DFT results

Task: estimate the ωB97M-V/SMD//B3LYP-D4 result for the aqueous Si(OSiH<sub>3</sub>)(OH)F-OSiH<sub>3</sub> + H<sub>2</sub>F<sub>3</sub>⁻ reaction (Si–O cleavage, SiO<sub>2</sub> cluster model) (associative pathway, 3 additional explicit waters, etchant concentration 1 mol/L) (remark: this method missed its lab check).
Answer: Gibbs energy of the reactant complex relative to the separated reactants (25 °C) 19.0 kJ/mol, Gibbs energy of the first transition state relative to the separated reactants (Si-F forms, 25 °C) 29.5 kJ/mol, Gibbs energy of the first intermediate relative to the separated reactants (adduct, 25 °C) 14.9 kJ/mol, Gibbs energy of the second intermediate relative to the separated reactants (adduct, 25 °C) 30.9 kJ/mol, Gibbs energy of the third transition state relative to the separated reactants (Si-O breaks, 25 °C) 34.9 kJ/mol and Gibbs energy of the product complex relative to the separated reactants (25 °C) -3.7 kJ/mol

Task: estimate the r2SCAN+rVV10 result for the reaction O-H* + Ga(NMe2)3 → O-Ga(NMe2)2* + HNMe2 (first ligand exchange) on hydroxylated (-111) surface of monoclinic HfO<sub>2</sub>, bearing 2.3 terminal and 2.3 bridging OH groups per square nanometre (1.31 nm² slab cell) (remark: the reference surface relaxed to a lower form; the surface rearranged as it relaxed).
Answer: H-N distance at the transition state (a bond that the reaction forms) 1.42 Å, Ga-O distance at the transition state (a bond that the reaction forms) 2.15 Å, O-H distance at the transition state (a bond that the reaction breaks) 1.14 Å, Ga-N distance at the transition state (a bond that the reaction breaks) 2.05 Å and lower bound on the transition state's imaginary frequency 895 cm-1

Q: What does r²SCAN give for an In atom (neighbours O at 2.04, 2.14, 2.15 and 2.23 Å; H at 1.81 Å; nearest metal Zn at 3.10 Å; 1.81 Å from the defect) at an O vacancy holding one H (charge -1; as H on metal; the missing O was bonded to 3 In and 1 Ga; nearest metals In at 2.2 Å, In at 2.6 Å, Ga at 2.7 Å, In at 2.8 Å and In at 3.3 Å) in amorphous In-Ga-Zn oxide (In:Ga:Zn = 5:1:6) (remark: such values missed their lab check, which had only other elements; a learned potential made the glass; it may ionize in a larger cell; metals trap two of the electrons, and in HSE06 such forms are almost never as stable as charge +1)?
A: The quadrupole coupling C_Q of ¹¹⁵In is 308 MHz and the field-gradient asymmetry η is 0.72.

Q: What does HSE06 give for the Zn–Y complex (Zn<sub>Al</sub>–Y<sub>Al</sub>) in sapphire (aluminum(III) oxide) (charge 0, spin 1/2, about C1 symmetry, nucleus: O with 4 Al at 1.86 to 2.00 Å, 2.48 Å from the atom with the most spin) (remark: the sign means little, as η is near 1)?
A: The quadrupole coupling eQVzz/h of ¹⁷O is 1.33 MHz and the field-gradient asymmetry η is 0.98.

Q: What does HSE06 on r2SCAN geometries give for N on C's site at the C core of the basal 90° Shockley partial in hexagonal carborundum (P6<sub>3</sub>mc, #186) (4H polytype, Burgers vector 1/3⟨1-100⟩, line along ⟨11-20⟩, glide plane (0001), core structure: glide set, with the single-period reconstruction, one defect per 12.3 Å of line) (remark: the same calculation in r2SCAN missed its lab check in Si; the clean core has a lower form, which was corrected for)?
A: The binding energy to the dislocation (positive if they attract, Fermi level 0.51 eV above the valence band) is 0.55 eV and the binding energy to the dislocation (positive if they attract, Fermi level 2.61 eV above the valence band) is 2.28 eV.

Q: What does HSE06//r2SCAN+rVV10 give for GaN(0001) with a 3:4 F:top-layer Ga ratio, after substitution of 5.7 N nm⁻² by 3 F apiece (lateral cell area of 1.05 nm²) (remark: a rebuilt layer, which a real surface needn't reach; the polar slab has an unscreened field)?
A: The highest occupied level of the slab's upper half (relative to vacuum) is -9.13 eV and the lowest unoccupied level of the slab's upper half (relative to vacuum) is -5.50 eV.

Q: What does r2SCAN+rVV10 give for a tetragonal PbTiO<sub>3</sub>(001) thin film (space group P4mm) with rhodium (001) top and bottom electrodes shorted together (16 cation planes thick, ending in TiO2 below and PbO above, fcc Rh strained to fit the film, abrupt single-domain model, polarized away from the top interface, planes counted from the interface that the polarization points away from) (remark: not checked against measurements)?
A: The mean cation Bader charge in cation plane 7 is 1.43 e, the mean cation Bader charge in cation plane 8 is 2.31 e, the mean cation Bader charge in cation plane 9 is 1.44 e, the mean cation Bader charge in cation plane 10 is 2.31 e, the mean cation Bader charge in cation plane 11 is 1.43 e and the mean cation Bader charge in cation plane 12 is 2.31 e.

Q: What does PBEsol ΔSCF on r2SCAN+rVV10 geometries give for a surface O atom (bonded to 2 Ga, and to Hf of the adsorbate; 0.1 Å below the adsorbate-free surface's top heavy atom; one of 2 alike) beside intact adsorbed Hf(NMe2)4 on bare β-Ga2O3(010) (coverage 0.73 per nm²) (remark: its lab check passed, but had no case like this; the surface is metastable, as it has a lower form; partly dissociated, with a bond stretched by over 18%; a bond of the surface opens)?
A: The core-level O 1s binding energy (from the vacuum level of the adsorbate-free surface, calibrated to one measured line) is 536.41 eV and the core-level O 1s binding-energy shift (relative to the substrate's own line) is -0.02 eV.

Task: estimate the rev-vdW-DF2 result for the reaction CH3CHCH3* → CH3CCH3* + H* on Al/Cu-terminated θ-CuAl2(101).
Answer: C-H distance in the transition state (breaking bond) 1.92 Å, magnitude of the transition state's imaginary frequency (rigid slab) 851 cm-1, net Bader charge on the adsorbate in the transition state -0.96 e and zero-point correction to the forward barrier -0.16 eV

Q: What does rev-vdW-DF2 give for Rh(CH2CHCHCH2)Cp adsorbed on Rh(100) (remark: an adsorbate's ring lies on the surface, and has nearly left its metal)?
A: The Rh-H bond length within the adsorbate is 2.00 Å.

Q: What does HSE06-D3(BJ)//r2SCAN+rVV10 give for the reaction O-H* + O-Ti(OH)3* → (O)2Ti(OH)2* + H2O (condensation; following O-H* + TiCl4 → O-TiCl3* + HCl and then O-TiCl3* + H2O → O-TiCl2(OH)* + HCl and then O-TiCl2(OH)* + H2O → O-TiCl(OH)2* + HCl and then O-TiCl(OH)2* + H2O → O-Ti(OH)3* + HCl; the grafted Ti is bonded to two O of the surface) on hydroxylated anatase TiO<sub>2</sub>(001) with 4.7 terminal OH/nm² (1.28 nm² slab cell) (remark: not checked against measurements)?
A: The reaction energy (to the separated products) is 1.93 eV, the reaction energy (to the separated products, at the best site found) is 0.45 eV, the reaction energy (to the adsorbed products, before desorption) is 0.36 eV and the desorption energy of the gaseous product is 1.57 eV.

Task: estimate the RPBE result for Ta diffusion along the Σ13 (31-40)[0001] symmetric tilt grain boundary in hcp Ru (remark: the same calculation in r2SCAN missed its lab check; may depend on the cell's width).
Answer: activation energy in the easiest direction minus the bulk's -1.70 eV and activation energy in the easiest direction minus the bulk's, plus the segregation energy -2.55 eV

Task: estimate the LAK on r2SCAN geometries result for a Zn atom (bonded to 4 O; 3.19 Å from the defect) at an O vacancy (charge +2; the missing O was bonded to 1 Ga and 2 Zn; nearest metals Ga at 2.3 Å, Zn at 2.4 Å, Zn at 2.9 Å, Ga at 2.9 Å and Ga at 3.1 Å) in amorphous Ga-Zn-O with Ga:Zn = 1:1 (remark: such values missed their lab check; a learned potential made the glass).
Answer: quadrupole coupling C_Q of ⁶⁷Zn 10.9 MHz

Task: estimate the HSE06 (relaxed in HSE06) + transition-state theory with r2SCAN prefactors result for hydrogen interstitial defect in amorphous In-Ga-Zn oxide of metal composition In:Ga:Zn = 3:1:1 (168-atom cell, configuration 5) (remark: a learned potential made the glass; the activation energy is too high, to judge by measurements).
Answer: log10 of the defect's diffusivity in cm²/s (charge +1, at 100 °C) -17.3, log10 of the defect's diffusivity in cm²/s (charge +1, at 200 °C) -13.9 and log10 of the defect's diffusivity in cm²/s (charge +1, at 300 °C) -11.7

Q: What does ωB97M-V/C-PCM//B3LYP-D4 give for the aqueous reaction H3PO4 + [Si(O)(OSiH3)3]⁻ → [Si(O)(OSiH3)2(OP(O)(OH)2)]⁻ + SiH3(OH) (undissociated solutes at 1 mol L⁻¹ in pure water, no explicit solvent molecules) (remark: checked against only a few measurements)?
A: The Gibbs energy of reaction at 25 °C is -70.1 kJ/mol.

Q: What does rev-vdW-DF2 give for AlH(CH<sub>3</sub>)<sub>2</sub>Cl* → Al(CH<sub>3</sub>)<sub>2</sub>Cl* + H* on the Al-terminated NiAl(100) surface (remark: this method missed its lab check; a bond is so stretched that an adsorbate may be little more than its pieces)?
A: The activation barrier from the adsorbed reactant is 0.72 eV.